Simulation summary

| Compound | Space group | Case | Functional | Result |
|---|---|---|---|---|
| Ra2SrSe3 | P-3m1 | N on Se's site, site 1b at 0 0 0.5 | r2SCAN+rVV10 with HSE06 band edges | emission width at 300 K (hole capture at charge -1) 0.42 eV |
| ordered Cd₀.₂Zn₀.₈Te₀.₈S₀.₂ | Imm2 | In-on-Cd substitution (InCd) | r2SCAN+rVV10 with HSE06 band edges | unpaired electrons (charge +1) 0.00; unpaired electrons (charge 0) 1; unpaired electrons (charge -1) 0.00 |